First-principles data

When a free-standing 0.64 nm diameter [100] nanowire of PdSi [Pnma] (12 atoms per repeat, as Pd6Si6) is calculated with DFT-r2SCAN, the proportion of bulk bonds up to 2.93 Å long missing from the unrelaxed as-cut structure is 37 % and the ratio of undercoordinated to total atoms Nuc/N_tot for the ideal bulk truncation is 92 %.